{"compound": "Zn3BeSe4", "space_group": "P-43m", "method": "the study of doping limits (r2SCAN, against HSE06's band edges)", "n-type doping limit (E_CBM − EF) [eV]": 0.42}
{"compound": "Mg2Al7", "space_group": "P-31m", "method": "PBEsol", "mean E_vac for a set of vacancies [eV]": 0.83}